Simulation summary

| crystal | space group | system | theory | remark | result |
|---|---|---|---|---|---|
| Al2TeSe2 | P1 | on the lattice of Ga2TeSe2 | AM05 | doubtful | reciprocal of the direction-averaged inverse hole effective mass 0.584 m₀ |
| Fr<sub>3</sub>HF<sub>2</sub> | P-3m1 | - | r2SCAN | - | reciprocal of the direction-averaged inverse hole effective mass 7.403 m₀; G<sub>VRH</sub> 8.88 GPa; E<sub>Hill</sub> 22.86 GPa; elastic constant C<sub>11</sub> 29.02 GPa; elastic constant C<sub>12</sub> 10.96 GPa |
| SnCd<sub>2</sub>O<sub>4</sub> | Fddd | - | r2SCAN+D3(BJ) | - | reciprocal of the direction-averaged inverse hole effective mass 2.762 m₀ |
| β-PbO | Pbcm | at 1 GPa | v2-sregTM | doubtful | reciprocal of the direction-averaged inverse hole effective mass 2.052 m₀ |
| CaB<sub>4</sub>O<sub>7</sub> | Cmcm | (001) in-plane biaxial strain of +1.2% | PBEsol | - | reciprocal of the direction-averaged inverse hole effective mass 2.727 m₀; total energy per atom referenced to zero strain 2.844 meV/atom; average of the two in-plane principal stresses (tension taken as positive) 4.953 GPa |
| B<sub>2</sub>SbAs | Cm | +2% [100] uniaxial strain | GLLB-SC | - | reciprocal of the direction-averaged inverse hole effective mass 0.288 m₀ |
| HgPb<sub>4</sub>S<sub>5</sub> | I4 | - | rMGGAC | - | reciprocal of the direction-averaged inverse hole effective mass 0.378 m₀ |
| C<sub>6</sub>F<sub>4</sub>I<sub>2</sub> | P2<sub>1</sub>/c | +2% (001) biaxial strain, out-of-plane dimension fixed | rVV10 | - | reciprocal of the direction-averaged inverse hole effective mass 1.649 m₀ |
| TiBaS<sub>4</sub> | C2/c | (100) in-plane biaxial strain of +2% | r2SCAN | doubtful | reciprocal of the direction-averaged inverse hole effective mass 1.144 m₀ |
| Zn<sub>5</sub>Be<sub>2</sub>S<sub>7</sub> | R3m | (0001) in-plane biaxial strain of +3% | PBEsol+D4 | - | reciprocal of the direction-averaged inverse hole effective mass 0.517 m₀; total energy per atom referenced to zero strain 15.85 meV/atom; average of the two in-plane principal stresses (tension taken as positive) 4.657 GPa |
| CuAg<sub>2</sub>FrS<sub>2</sub> | C2/m | - | PBEsol | - | reciprocal of the direction-averaged inverse hole effective mass 0.607 m₀; G<sub>VRH</sub> 8.08 GPa; E<sub>Hill</sub> 20.57 GPa; Poisson's ratio (Hill) 0.273; longitudinal wave speed c<sub>L</sub> in a polycrystal 2.215 km s⁻¹ |
| CdB<sub>2</sub>GeO<sub>6</sub> | R-3 | - | TASK | - | reciprocal of the direction-averaged inverse hole effective mass 1.441 m₀ |
| SrN<sub>6</sub> | P2<sub>1</sub>/m | - | PBEsol+D3 | - | reciprocal of the direction-averaged inverse hole effective mass 3.056 m₀ |
| TaYCdSrO<sub>6</sub> | F-43m | - | SCAN | - | reciprocal of the direction-averaged inverse hole effective mass 0.604 m₀ |
| TlIF6 | R-3m | - | mBEEF | - | reciprocal of the direction-averaged inverse hole effective mass 4.337 m₀ |
| CaGe2S3 | P-3m1 | - | OFR2 | - | reciprocal of the direction-averaged inverse hole effective mass 0.204 m₀ |
| Hg<sub>2</sub>PdK<sub>2</sub>Cl<sub>8</sub> | C2/m | - | SCAN | doubtful | reciprocal of the direction-averaged inverse hole effective mass 5.731 m₀ |
| C7H3ClN2O2 | P-1 | +0.75% biaxial strain in the (001) plane | rVV10 | doubtful | reciprocal of the direction-averaged inverse hole effective mass 3.835 m₀ |
| ordered Ba<sub>1.5</sub>Sr<sub>0.5</sub>GeO<sub>3</sub> | P-3m1 | (10-10) in-plane biaxial strain of +1% | rMS-RPBEl | - | reciprocal of the direction-averaged inverse hole effective mass 1.019 m₀ |
| Si<sub>4</sub>H<sub>8</sub>N<sub>2</sub>S<sub>2</sub> | C2/c | - | r2SCAN+rVV10+SOC | - | reciprocal of the direction-averaged inverse hole effective mass 4.159 m₀ |
| Al<sub>2</sub>BiLaO<sub>6</sub> | P4/mmm | - | r2SCAN+rVV10 | doubtful | reciprocal of the direction-averaged inverse hole effective mass 1.218 m₀ |
| In<sub>2</sub>S<sub>3</sub> | Cc | -3% [010] uniaxial strain | PBEsol | - | reciprocal of the direction-averaged inverse hole effective mass 0.896 m₀; total energy per atom referenced to zero strain 1.787 meV/atom; uniaxial stress σ (positive in tension) -0.714 GPa |
| GaScO3 | Cmcm | - | r2SCAN | - | reciprocal of the direction-averaged inverse hole effective mass 1.293 m₀ |
| wadsleyite (Mg<sub>2</sub>SiO<sub>4</sub>) | Imma | - | r2SCAN | doubtful | reciprocal of the direction-averaged inverse hole effective mass 2.357 m₀ |
| Hf<sub>2</sub>N<sub>2</sub>Se | P6<sub>3</sub>/mmc | (0001) in-plane biaxial strain of +1.6% | PBEsol | - | reciprocal of the direction-averaged inverse hole effective mass 0.403 m₀; total energy per atom referenced to zero strain 7.866 meV/atom; average of the two in-plane principal stresses (tension taken as positive) 5.422 GPa |
| Si<sub>2</sub>H<sub>2</sub>Cl<sub>4</sub> | P2<sub>1</sub>/c | - | LDA | doubtful | reciprocal of the direction-averaged inverse hole effective mass 5.922 m₀ |
| Sr<sub>3</sub>AsClBr<sub>2</sub> | P4/mmm | (001) in-plane biaxial strain of +1% | r2SCAN | - | reciprocal of the direction-averaged inverse hole effective mass 0.426 m₀; total energy per atom referenced to zero strain 1.613 meV/atom; average of the two in-plane principal stresses (tension taken as positive) 0.848 GPa |
| n = 2 Ruddlesden–Popper Hf<sub>2</sub>Ba<sub>3</sub>S<sub>7</sub> | - | sheared by +3.6% between the [110] and [001] axes | r2SCAN | - | reciprocal of the direction-averaged inverse hole effective mass 0.813 m₀; total energy per atom referenced to zero strain 2.891 meV/atom; shearing stress 0.978 GPa |
| InCuBa<sub>2</sub>O<sub>3</sub>S | P4/nmm | - | r2SCAN | - | reciprocal of the direction-averaged inverse hole effective mass 1.064 m₀; median of the optical transition energies 6.801 eV |
| ordered MoSe<sub>0.25</sub>Te<sub>1.75</sub> | P3m1 | (0001) in-plane biaxial strain of -2.4% | LDA | - | reciprocal of the direction-averaged inverse hole effective mass 0.749 m₀; total energy per atom referenced to zero strain 16.10 meV/atom; average of the two in-plane principal stresses (tension taken as positive) -4.643 GPa |
| KFr<sub>3</sub>Br<sub>4</sub> | Cmmm | +1.5% [010] uniaxial strain | rSCAN | doubtful | reciprocal of the direction-averaged inverse hole effective mass 1.457 m₀ |
| Tl5Br4I | C2/m | +3% biaxial strain in the (001) plane | r2SCAN | - | reciprocal of the direction-averaged inverse hole effective mass 0.450 m₀; total energy per atom referenced to zero strain 4.275 meV/atom; average of the two in-plane principal stresses (tension taken as positive) 0.610 GPa |